Simulation summary

* BaAg2SiTeSe3 (Cm): HSE06 calculated least direct gap 1.54 eV, calculated band gap with spin-orbit coupling 1.18 eV, calculated least direct gap with spin-orbit coupling 1.53 eV
* YRhBi2 (P4/nmm): r2SCAN+rVV10 colour CIELAB (L*) 78, colour CIELAB (a*) 1, colour CIELAB (b*) 5, colour CIELAB (C*) 5
* MgSn5 (C2/m): r2SCAN calculated band gap with spin-orbit coupling 0.00 eV
* SrLu2O4 (Fd-3m): r2SCAN gap slope with pressure 23.5 meV/GPa, calculated gap slope with log volume -2.94 eV, calculated least direct gap slope with log volume -2.84 eV, hydrostatic bulk modulus 125 GPa